Calculated properties

Calculations on CaMgAl2 (Fm-3m) with SevenNet-l3i5 (machine-learned potential) (remark: without LO-TO splitting) yield a maximum zone-center phonon frequency (no LO-TO splitting) of 272 1/cm.
With r2SCAN+SOC, we obtain for Zr3TiTa4Si4 (Amm2) a formation enthalpy of -0.70 eV/atom.
With r2SCAN, we obtain for SrFe2Sb2 (P-3m1) (remark: doubtful; without LO-TO splitting) a maximum zone-center phonon frequency (no LO-TO splitting) of 241 1/cm.
In the lab, CrRh2Sn (I4/mmm) shows a = 4.093, c = 7.291 Å (tetragonally distorted Heusler). With r2SCAN, we obtain for CrRh2Sn (I4/mmm) a unit cell dimension a of 4.106 Å, a unit-cell edge length c of 7.180 Å, a density ρ of 10.33 g/cc and a mean nearest-neighbour distance of 2.727 Å.
With PBEsol, we obtain for YCrF6 (R-3) a net magnetization of 0.38 μ_B/atom.
Calculations on K2CaTe2 (Ibam) with PBEsol yield a transverse sound velocity v_t of the polycrystalline aggregate of 1.335 km/s and an elastic-constant Debye temperature T_D of 128.7 K.
Calculations on GaAlAsN (P3m1) with TPSS yield a DOS within ~0.2 eV of E_F of 0.132 states/eV per atom.
Calculations on GaAl4P2As3 (I-4m2) with PBEsol yield a bulk modulus K of 77 GPa.
Calculations on Ru2CuAl3 (P4/mmm) with PBEsol yield a mean atomic volume of 13.1 Å^3/atom.
Calculations on BaCd2Sb2 (Fmmm) with MACE-MPA-0 (machine-learned potential) yield a mean atomic volume of 32.4 Å^3/atom.
Calculations on Ta2Ni4Al3Ge3 (I4/mmm) with r2SCAN yield a computed band gap E_g of 0.00 eV.
With r2SCAN+D4, we obtain for MgIn2SeS3 (P1) a static dielectric constant ε_0 of 8.2.